First-principles data

LiCaCuSiS4 (P21/c) | r2SCAN | ΔE_f -1.3 eV/atom
Ga11Ti2V11O48 (P1) | HSE06 | calculated energy gap 3.3 eV
Li3Nb4O7F (P63mc) | HSE06 | atomic volume 10 A^3/atom
Na2Cu3Se3 (Cmcm) | r2SCAN+rVV10 | width of the transparency window above the lowest plasmon 1.42 eV | width of the energy window where the principal components of Re ε differ in sign 1.47 eV | chroma C* 16 | L* 34 | CIE a* 3 | color coordinate b* -16
P4Se3 (P21/m) | r2SCAN+rVV10 | bulk elastic modulus 10 GPa
ZnCoS2 (P-4m2) | r2SCAN | ΔE_f -0.7 eV/atom
Cs2Cr3Te4 (C2/c) | r2SCAN | G-modulus 7 GPa | Young modulus 18 GPa
Fe5Ge6Te6 (P-3m1) | r2SCAN (remark: the magnetic order is undecided) | net magnetization 0.7 μB per atom
MgPo (P63mc) | derived from AMSET without the carriers' screening of phonons (r2SCAN's bands fitted to HSE06's, with spin-orbit coupling), and from the phonons' Boltzmann equation (r2SCAN+rVV10) | peak n-type ZT at 900 K with the lattice thermal conductivity scaled from 300 K 0.28
Sc2GaN (P63/mmc) | PBEsol | G-modulus 79 GPa | Young modulus 194 GPa
Zn2Sn2AsP3 (C2), (201) surface | r2SCAN | surface formation energy 0.8 J m⁻²
Cs2HgSbCl6 (Fm-3m), wavelength: 633, thickness: 10 | r2SCAN+rVV10, from the optical spectrum | plasma frequency of the Drude term 2.55 eV
HfBi (P4/nmm) | r2SCAN+D4 | G-modulus 21 GPa | Young modulus 54 GPa
K3VO4 (Pnma) | r2SCAN+rVV10 | ΔE_f -2.4 eV/atom
Mn(BF4)F (C2/c) | r2SCAN+U | calculated direct gap E_g^dir 5.08 eV
Fe2CoCuBe4 (P4/mmm) | r2SCAN | bulk elastic modulus 157 GPa
(221)-oriented TiNbRu2 surface (Pm-3m) | r2SCAN | surface formation energy 2.6 J m⁻²
SiSF8 (P-4) | HSE06+D3 | net magnetization 0.0 μB per atom
LiN (Pnma) | r2SCAN | atomic volume 8 A^3/atom
In4TeSe2 (Pnnm), temperature: 600, bands: hse06, carriers: electrons, doping: 19 | strained cells' levels (r2SCAN, without spin-orbit coupling) | conduction-band deformation potential 2.4 eV
BaIn2O4 (Pna21) | HSE06, on the structure from r2SCANh, of the electrons alone, at long wavelengths | index of refraction calculated with HSE06 1.865 | birefringence Δn calculated with HSE06 0.050
BeCdSn2P4 (I-4) | r2SCAN | G-modulus 41 GPa | Young modulus 104 GPa
Pt5SbSe3 (Pc) | r2SCAN, intrinsic part, bands filled at 300 K | spin Hall conductivity (r2SCAN) 194 ħ/e S/cm | SHC for spin along the spin-current direction (r2SCAN) 474 ħ/e S/cm
Al7BN8 (Cm) | r2SCAN, at 300 K with vibrations | phonon-corrected volume V at 300 K from the r2SCAN meta-GGA 9.91 A^3/atom